Calculated properties

At the DFT-r2SCAN level, Be3Sc2F12 (P213) shows an electronic contribution to the dielectric constant from r2SCAN of 1.82.

According to DFT-HSE06, Pb7Th3Si6O25 (P1) has a computed minimum direct band gap of 4.29 eV.

According to r²SCAN+rVV10, Cs2Tl5SbF10 (P4mm) has a computed minimum direct band gap of 3.49 eV.

According to DFT-r2SCAN, BaPd3Ga2 (P6/mmm) has a magnetic moment per atom of 0.00 μB/atom.

At the DFT-r2SCAN level, CeFe8Ni4 (I4/mmm) shows a maximum local moment m_max of 2.93 μB, a μ_0M_s of 1.66 T and a magnitude of the spin polarisation P at the Fermi energy of 43 %.

According to DFT-r2SCAN, BaUO3 (Imma) has a density of 8.15 g/cm³, a ΔE vs. competing phases of -37 meV per atom and an E_coh of 6.62 eV per atom. Experiment gives BaUO3 (perovskite type) a density of 8.324 g/cm³ (X-ray cell volume).

At the DFT-PBE level, BaAg2Sn2 (I4/mmm) shows a density of 7.09 g/cm³, a ΔE vs. competing phases of -22 meV per atom, an E_coh of 3.06 eV per atom and an electronic density of states at the Fermi level N(EF) of 0.37 per eV per atom. Experiment gives it a density of 7.47 g/cm³ (ThCr2Si2 type, X-ray density, X-ray diffraction).

At the DFT-r2SCAN level, ZnPtF6 (R-3) shows a density of 6.32 g/cm³, a ΔE vs. competing phases of -85 meV per atom and an E_coh of 3.51 eV per atom. When it is measured, the density is 6.31 g/cm³ (LiSbF6 type, powder).